We ran r2SCAN on FePd$_2$Cu(100) in No. 139 (7.8 Å film) and found that its work function φ is 4.54 eV.
We ran r2SCAN on RuPtNi$_2$Al$_4$(110) in No. 99 (8.5 Å film) and found that its work function φ is 4.87 eV.
When Sc$_3$Pt$_2$In(101) in No. 123 (6.3 Å film) is calculated with HSE06, the work function φ is 3.88 eV.
We ran HSE06 on Pd$_8$AuIn$_2$(110) in No. 12 (7.7 Å film) and found that its work function φ is 4.60 eV.
When a (001) thin film of SrCuSn$_2$ (about 9 Å thick) is calculated with HSE06, the work function φ is 4.02 eV.
When the (100) surface of eta-AuSn4 in Ccce (13.1 Å film) is calculated with r2SCAN, the work function φ is 4.34 eV.
When the (100) surface of Ag5F3Br2 in C2/m (20.6 Å film) is calculated with PBEsol, the work function φ is 5.54 eV.
We ran HSE06 on Y$_5$Ag(110) in No. 123 (10.0 Å film) and found that its work function φ is 2.78 eV.
We ran LDA on a (101) thin film of VCu$_2$ (about 10 Å thick ({331} on the underlying cubic axes)) and found that its work function φ is 4.83 eV.
When TaNi$_2$Al(110) in No. 225 (12.6 Å film) is calculated with PBEsol, the work function φ is 4.49 eV.
When the (11-20) surface of V6Mo in R-3 (5.6 Å film) is calculated with HSE06, the work function φ is 4.24 eV.
We ran WC on AuAgSn$_2$(010) in No. 11 (4.3 Å film) (remark: doubtful: the k-mesh, or the interpolation on it, may be too coarse) and found that its work function φ is 4.36 eV.
When TiW$_3$N$_4$(100) in No. 44 (7.1 Å film) is calculated with r2SCAN, the work function φ is 4.61 eV.
We ran r2SCAN on the (110) surface of CaLaYAg in P4mm (12.8 Å film) and found that its work function φ is 2.88 eV.
When the (10-10) surface of Pt3Cu in R-3m (3.9 Å film) is calculated with HSE06, the work function φ is 5.57 eV.
When YIrPtSi$_2$(100) in No. 129 (8.2 Å film) is calculated with optB88-vdW, the work function φ is 4.64 eV.
We ran r2SCAN on the (100) surface of Fe4Ni5 in I4/mmm (11.3 Å film) and found that its work function φ is 4.21 eV.
We ran MVS on RuRhAl$_2$(110) in No. 225 (4.2 Å film) and found that its work function φ is 4.74 eV.
When ZrMo$_4$(100) in No. 87 (3.6 Å film) is calculated with r2SCAN+rVV10, the work function φ is 4.33 eV.
When Ir$_3$RhAl$_4$(100) in No. 139 (10.6 Å film) is calculated with HSE12, the work function φ is 5.19 eV.
We ran BEEF-vdW on the (11-20) surface of Ti2Mo3 in R-3m (11.0 Å film) and found that its work function φ is 4.72 eV.
We ran AM05 on HfNb$_{11}$(010) in No. 65 (7.0 Å film) and found that its work function φ is 4.14 eV.
We ran rev-vdW-DF2 on a 2D slab of PdNb$_2$Te$_6$ and found that its work function φ is 4.74 eV.
When the (10-10) surface of Sc3IrGa5 in P-62m (22.8 Å film) is calculated with PBEsol, the work function φ is 3.73 eV.
We ran MS-B86bl on MgZrSb$_2$(10$\bar{1}$0) in No. 164 (10.6 Å film) and found that its work function φ is 4.57 eV.
We ran HSE06 on LuPb$_2$(101) in No. 139 (14.5 Å film) and found that its work function φ is 3.88 eV.
We ran SG4 on VWTaC$_3$(11$\bar{2}$0) in No. 156 (9.2 Å film) and found that its work function φ is 4.15 eV.
When Sc$_2$Ni$_2$Zn(010) in No. 71 (10.2 Å film) is calculated with r2SCAN+rVV10, the work function φ is 3.92 eV.
When Y$_6$Bi$_5$Te(010) in No. 12 (13.2 Å film) is calculated with LDA, the work function φ is 3.70 eV.
When RhPd(10$\bar{1}$0) in No. 164 (9.4 Å film) is calculated with HSE06, the work function φ is 5.08 eV.
We ran PBEsol on Au$_4$Cu(101) in No. 139 (11.3 Å film) and found that its work function φ is 5.06 eV.
When Ta$_2$WMo$_8$(001) in No. 12 (13.6 Å film) is calculated with r2SCAN, the work function φ is 3.69 eV.